First-principles data

formula & symmetry & system & theory & result & measured \\
\hline
trigonal Cr3Ta3C4 & P-3m1, no. 164 & at 5 GPa & PBE & density of states within about 0.2 eV of the Fermi level 0.738 states/eV per atom; spin polarisation near the Fermi level 7.59 %; largest spin moment on one atom 0.826 μB & - \\
tetragonal CdInGaSe4 & I-4, no. 82 & -1.5% (110) biaxial strain & PBEsol & hole mass (harmonic mean over directions) 0.224 m_e; energy relative to the unstrained cell 2.933 meV/atom; mean in-plane stress, positive in tension -1.189 GPa & - \\
orthorhombic NbTa5IrPt & Pmm2, no. 25 & at the lattice parameters of NbMo5IrPt & TPSS & density of states within about 0.2 eV of the Fermi level 0.656 states/eV per atom & - \\
rhombohedral InAlO3 & R3c, no. 161 & +0.75% (0001) biaxial strain & HSE06@PBE & calculated band gap 3.95 eV & - \\
trigonal LiPtGaCl6 & P-31c, no. 163 & - & r²SCAN & formation energy -1.00 eV/atom & - \\
tetragonal Ba2RuSnO6 & P4/mmm, no. 123 & - & PBEsol & density of states within about 0.2 eV of the Fermi level 0.453 states/eV per atom & - \\
orthorhombic ordered TaMoGe1.5Si2.5 & Amm2, no. 38 & - & AM05 & formation energy -0.45 eV/atom & - \\
NaS & F-43m & - & PBE & density of states within about 0.2 eV of the Fermi level 3.017 states/eV per atom; mean Fermi velocity 1.164 10⁵ m/s; energy relative to the P-62m structure 745.9 meV/atom & - \\
orthorhombic ZrSi3CGe3 & Pmm2, no. 25 & - & PBEsol & calculated band gap 0.00 eV & - \\
tetragonal RuCu3 & P4/mmm, no. 123 & - & PBEsol & density of states within about 0.2 eV of the Fermi level 0.797 states/eV per atom; mean Fermi velocity 4.261 10⁵ m/s & - \\
tetragonal MgO & P42/mnm, no. 136 & -1% [001] uniaxial strain & PBE0@PBE & calculated band gap 5.83 eV & unstrained MgO (magnesia, Fm-3m): band gap = 7.8 eV \\
SrSc2ZrO6 & R32 & - & MACE-MPA-0 (machine-learned potential) & lowest optical phonon at the zone centre (negative if imaginary) -251.9 cm⁻¹ & - \\